Computed values

fluorinated m-HfO<sub>2</sub>(001) with a bridging-F coverage of 7.6 nm⁻², subsequently modified by exchanging O for 2 F at 0.9 nm⁻², recoil ejection of HfF from the surface, kick along the outward normal to the group HfF as a whole with ligands that it shared with its neighbours, which has 5 Hf-O, 1 Hf-F and 1 F-Hf bonds to the surface and whose Hf lies 2.23 Å below the highest atom, 1.06 nm² cell at 0 K, one trajectory after a recoil of 27.05 eV, the departing fragment being the kicked atoms with any ligands that hung on them, less any that have broken away / r²SCAN molecular dynamics / rise of the departing fragment (at 217.55 fs): 6.52 Å / rise of the departing fragment (at 243.5 fs): 7.01 Å / rise of the departing fragment (at 268.82 fs): 7.50 Å
monolayer of MoS2, then modified (S replaced by 2 O: 8.6 per nm²), recoil ejection of MoO from the surface, kick along the outward normal to the group MoO as a whole with ligands that it shared with its neighbours, which has 3 Mo-S, 3 Mo-O and 1 O-Mo bonds to the surface and whose Mo lies 3.35 Å below the highest atom, 1.40 nm² cell at 0 K, one trajectory after a recoil of 11.96 eV, the departing fragment being the kicked atoms with any ligands that hung on them, less any that have broken away / r²SCAN molecular dynamics / rise of the departing fragment (at 125.77 fs): 3.53 Å / rise of the departing fragment (at 167.59 fs): 4.02 Å / rise of the departing fragment (at 221.59 fs): 4.51 Å
initially bare Si(100), with buckled dimers (p(2×2)), then modified (added F: 16.9 per nm²), recoil ejection of F from the surface, kick along the outward normal to the F atom, which has 1 F-Si bond to the surface and is outermost, 1.18 nm² cell at 0 K, one trajectory after a recoil of 4.419 eV, the departing fragment being the kicked atoms with any ligands that hung on them, less any that have broken away / r²SCAN molecular dynamics (remark: may be off, as the trajectory didn't conserve energy well) / rise of the departing fragment (at 8.28 fs): 0.53 Å / rise of the departing fragment (at 18.48 fs): 1.04 Å / rise of the departing fragment (at 44.38 fs): 1.56 Å / rise of the departing fragment (at 58.98 fs): 2.04 Å / rise of the departing fragment (at 129.97 fs): 2.54 Å / rise of the departing fragment (at 168.86 fs): 3.01 Å
α-cristobalite SiO2(101) with 4.9 Si-CH3 per nm², recoil ejection of Si(CH3) from the surface, kick along the outward normal to the group Si(CH3) as a whole, which has 3 Si-O bonds to the surface and whose Si lies 2.42 Å below the highest atom, 1.63 nm² cell at 0 K, one trajectory after a recoil of 27.35 eV, the departing fragment being the kicked atoms with any ligands that hung on them, less any that have broken away / r²SCAN molecular dynamics / rise of the departing fragment (at 4.89 fs): 0.53 Å / rise of the departing fragment (at 9.84 fs): 1.02 Å / rise of the departing fragment (at 15.82 fs): 1.52 Å / rise of the departing fragment (at 23.05 fs): 2.02 Å / rise of the departing fragment (at 31.38 fs): 2.51 Å / rise of the departing fragment (at 220.41 fs): 3.00 Å
hydroxylated wurtzite ZnO(0001), with 5.6 bridging OH per nm², recoil ejection of Zn from the surface, kick along the outward normal to the Zn atom, which has 4 Zn-O bonds to the surface and lies 2.37 Å below the highest atom, 1.08 nm² cell at 0 K, one trajectory after a recoil of 12.24 eV, the departing fragment being the kicked atoms with any ligands that hung on them, less any that have broken away / r²SCAN molecular dynamics / rise of the departing fragment (at 8.8 fs): 0.52 Å / rise of the departing fragment (at 17.8 fs): 1.01 Å / rise of the departing fragment (at 28.23 fs): 1.50 Å / rise of the departing fragment (at 41.73 fs): 2.04 Å / rise of the departing fragment (at 56.73 fs): 2.55 Å / rise of the departing fragment (at 73.23 fs): 3.04 Å